PtPdAgIn [Cmm2] was studied in BEEF-vdW, where its volume per atom equals 17.7 A^3/atom.
tetragonal Rb2AsCl5 [I4mm, tetragonal] was studied in r2SCAN+D4, where its calculated energy gap equals 3.46 eV.
rhombohedral In2GaAl2N5 [R3m, rhombohedral] (-1% uniaxial strain along [1-100]) was studied in DFT-HSE06, where its calculated energy gap equals 1.90 eV.
Within DFT-PBEsol, rhombohedral Si5CGe4 [R3m, rhombohedral] (-3% uniaxial strain along [0001]) is found to have a volume per atom of 18.7 A^3/atom.
Within DFT (LDA), tetragonal Cs2SeI4 [I4/mmm, tetragonal] is found to have a volume per atom of 45.7 A^3/atom.
Within DFT (LDA), tetragonal Cu2AuSbSe4 [I-42m, tetragonal] is found to have a density of states N(E) averaged over approximately EF ± 0.4 eV of 0.371 states/eV per atom.
Within DFT-HSE06, trigonal GeSiCSn [P3m1, trigonal] is found to have a lowest optical phonon frequency at Γ (imaginary shown as negative) of 83.54 cm-1.
tetragonal NiAl4 [I4/mmm, tetragonal] was studied in DFT-PBEsol, where its D_calc equals 3.833 g/cc, its average nearest-neighbor distance equals 2.600 Å, its unit-cell edge length a equals 2.774 Å, its c lattice constant equals 18.76 Å and its ⟨dNN⟩ (Ni site, 12-fold coordination) equals 2.581 Å.
Within DFT-HSE06, rhombohedral Bi2PbSnO6 [R-3, rhombohedral] is found to have a calculated minimum direct band gap of 2.781 eV.
Within DFT-r2SCAN, orthorhombic Pd2B [Pnnm, orthorhombic] (+2% uniaxial strain along [001]) is found to have a calculated energy gap of 0.00 eV.
Ti2ZrC [P63/mmc] was studied in DFT-HSE06, where its density of states N(E) averaged over approximately EF ± 0.2 eV equals 0.431 states/eV per atom, its polycrystalline shear modulus in the Voigt-Reuss-Hill approximation equals 71.57 GPa, its E_VRH equals 182.5 GPa, its elastic constant C11 equals 282.6 GPa, its elastic constant C12 equals 101.8 GPa and its elastic constant C13 equals 59.98 GPa.
hexagonal ZrTiGe [P-62m, hexagonal] was studied in BLYP, where its density of states N(E) averaged over approximately EF ± 0.2 eV equals 0.726 states/eV per atom.
Within DFT-PBEsol, tetragonal Ti4TaCo3 [P4/mmm, tetragonal] is found to have a formation energy from the elements of -0.30 eV atom⁻¹.
trigonal Al4PAsSb2 [P3m1, trigonal] was studied in PET-OMat-S (machine-learned potential), where its polycrystalline shear modulus in the Voigt-Reuss-Hill approximation equals 31.39 GPa, its E_VRH equals 79.84 GPa, its elastic constant C11 equals 101.2 GPa, its elastic constant C12 equals 38.81 GPa, its elastic constant C13 equals 31.37 GPa and its elastic constant C33 equals 119.7 GPa.
rhombohedral TiMoCN [R-3m, rhombohedral] was studied in AM05, where its calculated energy gap equals 0.00 eV.
Within DFT-PBEsol, monoclinic Ag2B2SeTe3 [C2, monoclinic] (+3% biaxial strain in the (001) plane) (remark: without LO-TO splitting) is found to have a maximum zone-center phonon frequency (no LO-TO splitting) of 530 cm-1.
Within PBEsol+DMFT, cubic NiSiP [F-43m, cubic] is found to have a largest long-lived d-shell local moment in the paramagnetic state of 0.044 μ_B, an instantaneous d-shell moment (maximum over sites) of 0.989 μ_B and a mass enhancement factor of 1.073.
Within DFT-PBEsol, tetragonal Na2AgAsSe4 [I-4, tetragonal] (remark: without LO-TO splitting) is found to have a maximum zone-center phonon frequency (no LO-TO splitting) of 271 cm-1.
tetragonal HfZrCdAg [P4mm, tetragonal] was studied in DFT-PBEsol, where its formation energy from the elements equals -0.13 eV atom⁻¹.
Within DFT (LDA), orthorhombic RbKAlF5 [Pmmm, orthorhombic] (+3% shear strain between [010] and [100]) is found to have a total energy per atom referenced to zero strain of 0.816 meV/atom and a shearing stress (τ) of 0.518 GPa.
Within DFT-HSE06, trigonal Zr3NbSi2C2 [P3m1, trigonal] (remark: doubtful: it includes the strain energy of another functional's geometry) is found to have a formation energy from the elements of -0.82 eV atom⁻¹.
cubic LiCaCoH6 [F-43m, cubic] was studied in DFT-PBEsol, where its static dielectric constant κ equals 11.2.
Within SevenNet-0 (machine-learned potential), monoclinic BaMgB2O5 [C2, monoclinic] is found to have a formation energy from the elements of -2.75 eV atom⁻¹.
Within DFT-r2SCAN, tetragonal Zr2RuIn [P4/mmm, tetragonal] (at 8 GPa) is found to have a volume per atom of 18.8 A^3/atom.
monoclinic Mg5ZnSSe2Te3 [Pm, monoclinic] was studied in DFT-r2SCAN, where its volume per atom equals 28.3 A^3/atom.
Within PET-OMat-S (machine-learned potential), tetragonal ordered Hg0.6Zn0.4Te [I-4m2, tetragonal] is found to have a formation energy from the elements of -0.27 eV atom⁻¹.
L12 TiNi3 [Pm-3m] was studied in PET-OMat-S (machine-learned potential) (remark: without LO-TO splitting), where its maximum zone-center phonon frequency (no LO-TO splitting) equals 271 cm-1.
Ga2AlNP2 [Imm2] was studied in PET-OMat-S (machine-learned potential), where its θD from elastic constants equals 503.7 K.
LaRuCoB2 [I-4m2] was studied in DFT-PBEsol, where its density of states N(E) averaged over approximately EF ± 0.2 eV equals 0.332 states/eV per atom, its polycrystalline shear modulus in the Voigt-Reuss-Hill approximation equals 69.56 GPa, its E_VRH equals 177.6 GPa, its elastic constant C11 equals 283.8 GPa, its elastic constant C12 equals 101.7 GPa and its elastic constant C13 equals 70.26 GPa.
Within PBEsol+DMFT, trigonal MnTeF [P3m1, trigonal] (remark: not the ground state) is found to have a largest long-lived d-shell local moment in the paramagnetic state of 4.786 μ_B and an instantaneous d-shell moment (maximum over sites) of 4.810 μ_B.
Within MS-B86bl, rhombohedral Bi2SbS [R-3m, rhombohedral] is found to have a density of states N(E) averaged over approximately EF ± 0.2 eV of 0.526 states/eV per atom and an average Fermi velocity of 9.710 10⁵ m/s.
Within DFT-PBEsol, orthorhombic Ta2NbV3Mn6 [Cmmm, orthorhombic] (+2% biaxial strain in the (010) plane) is found to have a density of states N(E) averaged over approximately EF ± 0.4 eV of 0.541 states/eV per atom, a total energy per atom referenced to zero strain of 11.49 meV/atom and a mean biaxial stress (tension positive) of 7.073 GPa.